NiCu3Ca2As4 [P-4m2], neutral vacant As site (VAs) (site 3 of 3), 30-atom supercell
functional: GGA-PBEsol
density of states N(E) averaged over approximately E_F ± 0.4 eV: 0.449 states/eV per atom

WRu2Ni [P4/mmm], neutral N interstitial, 32-atom cell
functional: optB86b-vdW
density of states N(E) averaged over approximately E_F ± 0.4 eV: 0.767 states/eV per atom

Co6Al5CdSi3 [P31m], middle pair
functional: OFR2
density of states N(E) averaged over approximately E_F ± 0.4 eV: 0.627 states/eV per atom

Al4CuPt [C2/m]
functional: r²SCAN
density of states N(E) averaged over approximately E_F ± 0.4 eV: 0.328 states/eV per atom

Zn2Ag2CaBa [C2/m], Ca-site Sr (SrCa), 1/4 substitution
functional: HSE
density of states N(E) averaged over approximately E_F ± 0.4 eV: 0.574 states/eV per atom

Ta2TiC2 [C2/c]
functional: r²SCAN+D3(BJ)-ATM
density of states N(E) averaged over approximately E_F ± 0.4 eV: 0.477 states/eV per atom

Sn3Ti5 [P6_3/mcm], Ti-site Sc (ScTi) (15-fold site), 1/20 substitution
functional: r²SCAN
density of states N(E) averaged over approximately E_F ± 0.4 eV: 0.814 states/eV per atom

Ga6Ti10N [P-31m]
functional: WC
density of states N(E) averaged over approximately E_F ± 0.4 eV: 0.932 states/eV per atom

Al4AsPSb2 [P2/m]
functional: SCAN+rVV10
density of states N(E) averaged over approximately E_F ± 0.4 eV: 0.331 states/eV per atom

SnInMg14 [P4/mmm]
functional: TM
density of states N(E) averaged over approximately E_F ± 0.4 eV: 0.415 states/eV per atom

Fe5PtPd2Ni2 [P4mm]
functional: GGA-PBEsol
density of states N(E) averaged over approximately E_F ± 0.4 eV: 0.808 states/eV per atom
spin polarization near E_F: -49.60 %
maximum spin magnetic moment on a single atom: 2.908 Bohr magnetons

InTi3N [Cmmm], neutral In-on-Ti antisite defect (InTi) (15-fold site), 30-atom supercell
functional: BEEF-vdW
density of states N(E) averaged over approximately E_F ± 0.4 eV: 0.690 states/eV per atom

V2Ti2GeSi [P4mm], vanadium-site Ta (Ta_V), 1/8 substitution
functional: LDA
density of states N(E) averaged over approximately E_F ± 0.4 eV: 0.604 states/eV per atom

fluorite-type Al2Pt [Fm-3m], Al-site Ag (AgAl), 1/16 substitution
functional: optPBE-vdW
density of states N(E) averaged over approximately E_F ± 0.4 eV: 0.394 states/eV per atom

Al4Ga3MgCa2 [P-4m2], neutral B interstitial (B_i), 30-atom supercell
functional: HSE
density of states N(E) averaged over approximately E_F ± 0.4 eV: 0.234 states/eV per atom

Zr3NbC4 [Cmmm], neutral H interstitial, 32-atom cell
functional: GGA-PBEsol
density of states N(E) averaged over approximately E_F ± 0.4 eV: 0.257 states/eV per atom

Ni2La2GeSi [P-6m2]
functional: optPBE-vdW
density of states N(E) averaged over approximately E_F ± 0.4 eV: 0.938 states/eV per atom

Ir2TaZrSi2 [P2_1/m], Ta-site Sc (ScTa), 1/4 substitution
functional: OFR2
density of states N(E) averaged over approximately E_F ± 0.4 eV: 0.486 states/eV per atom

NaCl-type NpN
functional: GGA-PBEsol
density of states N(E) averaged over approximately E_F ± 0.4 eV: 2.006 states/eV per atom
spin polarization near E_F: 68.11 %
maximum spin magnetic moment on a single atom: 2.349 Bohr magnetons
experiment: ordered moment 1.4 μB (for Np)

AlIn2 [C2/c], Al-site Cd (CdAl), 1/8 substitution
functional: r²SCAN
remark: doubtful
density of states N(E) averaged over approximately E_F ± 0.4 eV: 0.387 states/eV per atom

NbWTi2C4 [R-3m], neutral W vacancy, 32-atom cell
functional: GGA-PBEsol
density of states N(E) averaged over approximately E_F ± 0.4 eV: 0.290 states/eV per atom

InFe2Ba3O9 [P-3m1], Fe-site Mn (MnFe), 1/4 substitution
functional: r²SCAN+rVV10
density of states N(E) averaged over approximately E_F ± 0.4 eV: 0.133 states/eV per atom
spin polarization near E_F: 35.66 %
total magnetization of the cell: 13 Bohr magnetons
maximum spin magnetic moment on a single atom: 3.041 Bohr magnetons

Hf3Zn3N [Fd-3m], Ta substituting for Hf, 1 in 12
functional: r²SCAN+SOC
density of states N(E) averaged over approximately E_F ± 0.4 eV: 0.534 states/eV per atom

RhSr3N3 [P6_3/m]
functional: vdW-DF-cx
density of states N(E) averaged over approximately E_F ± 0.4 eV: 0.625 states/eV per atom

Cu3SrO4 [P4/mmm], neutral Sr interstitial (Sr_i), 32-atom supercell
functional: optPBE-vdW
density of states N(E) averaged over approximately E_F ± 0.4 eV: 0.363 states/eV per atom
spin polarization near E_F: 6.92 %
total magnetization of the cell: 1.829 Bohr magnetons
maximum spin magnetic moment on a single atom: 0.413 Bohr magnetons

NbHf6C4N3 [Cm]
functional: HSEsol
density of states N(E) averaged over approximately E_F ± 0.4 eV: 0.174 states/eV per atom

SnTa3 [Pm-3n], Sn-site Lu (LuSn), 1/8 substitution
functional: BEEF-vdW
density of states N(E) averaged over approximately E_F ± 0.4 eV: 0.962 states/eV per atom

Ir3Y [C2/m], neutral vacant Ir site (VIr) (site 1 of 3), 36-atom supercell
functional: HSE
density of states N(E) averaged over approximately E_F ± 0.4 eV: 0.577 states/eV per atom

CdAg2Cu3 [Cmmm]
functional: GGA-PBEsol
density of states N(E) averaged over approximately E_F ± 0.4 eV: 0.287 states/eV per atom

AlBaGe [P6_3/mmc]
functional: GGA-PBEsol
density of states N(E) averaged over approximately E_F ± 0.4 eV: 0.519 states/eV per atom

Al2In5N3As4 [R3m], In-site Sn (SnIn) (site 5 of 5), 1/15 substitution
functional: r²SCAN+SOC
density of states N(E) averaged over approximately E_F ± 0.4 eV: 0.062 states/eV per atom

Ag2Pt7La3 [C2/m], Ag-site Au (AuAg), 1/6 substitution
functional: HSE
density of states N(E) averaged over approximately E_F ± 0.4 eV: 0.427 states/eV per atom